DFT results

Crystal, Space group, System, Functional, Remark, Formation enthalpy [eV]
tetragonal Cr2MoNbN2, "P4mm, no. 99", "neutral nitrogen vacancy defect (next to 1 Cr, 4 Mo and 1 Nb), 24-atom cell, from the pure elements", PBEsol, -, 1.08
monoclinic Sc6Sb2As3Te, "C2/m, no. 12", "neutral tellurium-on-arsenic antisite (site 1 of 2), 36-atom cell, from the pure elements", PET-OMat-S (machine-learned potential), -, 0.58
triclinic YNaP2S6, "P-1, no. 2", "neutral sulfur vacancy defect (site 1 of 6), 40-atom cell, from the pure elements", PBEsol, -, 1.39
monoclinic In4BSb5, "Cm, no. 8", "neutral antimony vacancy defect (next to 1 B), 30-atom cell, from the pure elements", PBEsol, -, 1.89
triclinic Ba2Se3S, "P1, no. 1", "neutral selenium vacancy defect (site 3 of 3), 36-atom cell, from the pure elements", r2SCAN, -, 0.92
orthorhombic Ge3Si13, "Pmm2, no. 25", "neutral silicon-on-germanium antisite (site 3 of 3), 32-atom cell, Ge-rich", mBEEF, doubtful: it includes the strain energy of another functional's geometry, -0.03
monoclinic AlIn6As2Sb5, "Cm, no. 8", "neutral antimony-on-indium antisite (site 5 of 6), 42-atom cell, from the pure elements", r2SCAN, -, 1.73
monoclinic PtRhMg6, "C2/m, no. 12", "neutral rhodium vacancy defect, 32-atom cell, from the pure elements", r2SCAN, doubtful: it includes the strain energy of another functional's geometry, 1.36